DFT results

2L α-In2Se3 (AcBbA/BcCaB, tetrahedral sides inward), under a vertical pressure of 0.5 GPa, sites lettered from the bottom, anions in capitals
functional: LDA
remark: not checked against measurements; a layer's own planes slip at some shifts, so it may keep its form only by symmetry
computed band gap: 0.48 eV

SiHOCH(CH3)2(ads) → CH3CH(CH3)O(ads) + SiH(ads) on C54-phase TiSi2(111) with Si termination
functional: harmonic transition-state theory on optB88-vdW//rev-vdW-DF2
remark: the same calculation in rev-vdW-DF2 missed its lab check on barriers
log10 of the forward rate constant in s⁻¹ (200 °C): 5.3
log10 of the forward rate constant in s⁻¹ (300 °C): 6.5
log10 of the forward rate constant in s⁻¹ (400 °C): 7.3
log10 of the backward rate constant in s⁻¹ (300 °C, per site at unit coverages): 8.8

α-AlF3(01-12) with one added AlF3 unit, reaction Al(NH3)2* + 3 F* → AlF3(NH3)2(g) at the added Al atom (originally bonded to 5 F), 1.92 nm² cell
functional: rev-vdW-DF2//r²SCAN+rVV10
remark: not checked against measurements; a state may be metastable
desorption energy of the etch product: 3.15 eV

Si–Ge bond cleavage in SiH(GeH3)F-GeH3 (a cluster model of SiGe) by HF in aqueous solution, 3 further explicit waters, etchant at 1 mol/L, associative path
functional: ωB97M-V/SMD//B3LYP-D4
remark: this method missed its lab check; ωB97M-V's barriers for Ge and SiGe are far above those from measured etch rates
Gibbs energy barrier at 25 °C (largest rise from the reactants or any minimum reached first): 78.6 kJ/mol
log10 of the Eyring rate per bond in s⁻¹ (25 °C, 1 mol/L of etchant): -1.0
log10 of the second-order Eyring rate constant per bond in L mol⁻¹ s⁻¹ (25 °C, dilute limit): -1.0

hcp Ru(11-20) with a flat, clean surface, primitive surface cell
functional: r²SCAN
relaxation of the top interlayer spacing (negative if it contracts): -7.1 %

clean (111) surface of copper, bis(cyclopentadienyl)ruthenium adsorbed on a full inhibitor layer of ethanol (bound by EtOH → C2H5O* + ½ H2; 4.7 per nm²), less one molecule per cell,, 1.48 nm² cell
functional: rev-vdW-DF2//r²SCAN+rVV10
remark: not checked against measurements
molecular adsorption energy (negative if bound): -0.48 eV

La_Hf–V_O pair at the 180° (100) DW in polar o-phase Hf0.5Zr0.5O2 (Pca2_1), with the tetragonal pattern reversed and the polar layers in register, cations ordered in planes that alternate along c, charge +1, defect at (0, 0, 0) and (-0.25, -0.25, 0.25) of the non-polar parent's cell, 3-fold O site, one defect per 51 Å² of wall
functional: HSE06 on r²SCAN+rVV10 geometries
remark: not checked against measurements; a lower state, in which the wall leaves or distant rows reverse, isn't counted; the wall slides freely from some places; the wall is held partway through a step, so it depends on the defects' spacing; uncorrected for its images' field, which can attract the wall
binding energy to the wall (positive if they attract): 1.151 eV

the reaction SiH3I* → SiH3* + I* on Si-terminated tetragonal WSi2(112)
functional: rev-vdW-DF2
remark: not checked against measurements
reaction energy (each species adsorbed separately): -1.31 eV